First-principles data

- MoV$_{2}$O$_{7}$ (space group P4mm, no. 99): r2SCAN+U+rVV10 magnetization M 0.00 μB per atom
- Nb$_{3}$AlO$_{6}$ (space group P6$_{3}$22, no. 182): r2SCAN meta-GGA magnetization M 0.00 μB per atom
- Sn$_{2}$LiK$_{4}$N$_{3}$ (space group P2$_{1}$2$_{1}$2$_{1}$, no. 19): r2SCAN meta-GGA magnetization M 0.00 μB per atom
- spinel In$_{2}$HgS$_{4}$: r2SCAN+rVV10 magnetization M 0.00 μB per atom
- WCsN$_{2}$ (space group Fd$\bar{3}$m, no. 227): r2SCAN meta-GGA magnetization M 0.00 μB per atom
- andalusite-type Al$_{2}$GeO$_{5}$: r2SCAN+rVV10 magnetization M 0.00 μB per atom
- Cu$_{5}$Co$_{3}$Ca (space group Amm2, no. 38): r2SCAN meta-GGA (remark: the magnetic order is undecided) magnetization M 0.59 μB per atom
- SnMgP$_{2}$ (space group Pca2$_{1}$, no. 29): r2SCAN meta-GGA magnetization M 0.00 μB per atom
- Ca3TbAlTi3O12 (space group R3): B3LYP (remark: 4f moments left out) magnetization M 0.00 μB per atom
- BP3O6N2 (space group C2): r2SCAN+rVV10 magnetization M 0.00 μB per atom
- ZnAl2Si2 (space group P42/nmc): r2SCAN meta-GGA magnetization M 0.00 μB per atom
- ZnPd$_{2}$Ni (space group I4/mmm, no. 139): r2SCAN meta-GGA magnetization M 0.00 μB per atom